Calculated properties

formula, case, method, remark, electron energy at the ionization cross section maximum [eV]
gaseous SiCl2(NHtBu), name: (tert-butylamido)dichlorosilicon, binary-encounter-Bethe (BEB) theory on G0W0 levels//ωB97X-D3(BJ), not checked against measurements, 70
gaseous ZnH(NMe2), name: (dimethylamido)hydridozinc, binary-encounter-Bethe (BEB) theory on G0W0 levels//ωB97X-D3(BJ), not checked against measurements, 80
gaseous PPhCl2, name: dichloro(phenyl)phosphine, binary-encounter-Bethe (BEB) theory on G0W0 levels//ωB97X-D3(BJ), not checked against measurements, 69
gaseous GaH2(hmds), name: (bis(trimethylsilyl)amido)dihydridogallium, binary-encounter-Bethe (BEB) theory on Hartree-Fock orbitals with an ωB97M-V threshold, not checked against measurements, 72
gaseous SiF4(NMe3), name: tetrafluoro(trimethylamine)silicon, binary-encounter-Bethe (BEB) theory on G0W0 levels//ωB97X-D3(BJ), not checked against measurements, 95
gaseous AlBr3(CO), name: tribromo(carbonyl)aluminium, binary-encounter-Bethe (BEB) theory on G0W0 levels//ωB97X-D3(BJ), not checked against measurements, 64
gaseous Te(SiH3)Cl, name: chloro(silyl)tellurium, binary-encounter-Bethe (BEB) theory on G0W0 levels//ωB97X-D3(BJ), not checked against measurements, 57
gaseous SnMeCl3, name: trichloro(methyl)tin, binary-encounter-Bethe (BEB) theory on G0W0 levels//ωB97X-D3(BJ), not checked against measurements, 67
gaseous SiMe2Br2, name: dibromodimethylsilane, binary-encounter-Bethe (BEB) theory on G0W0 levels//ωB97X-D3(BJ), not checked against measurements, 64
gaseous SiH2(NMe2)2, name: bis(dimethylamino)silane, binary-encounter-Bethe (BEB) theory on G0W0 levels//ωB97X-D3(BJ), not checked against measurements, 72
gaseous Si(CH2SiMe3)F3, name: trifluoro(trimethylsilylmethyl)silane, binary-encounter-Bethe (BEB) theory on G0W0 levels//ωB97X-D3(BJ), not checked against measurements, 82
gaseous SiMe3(iPr), name: isopropyltrimethylsilane, binary-encounter-Bethe (BEB) theory on G0W0 levels//ωB97X-D3(BJ), not checked against measurements, 70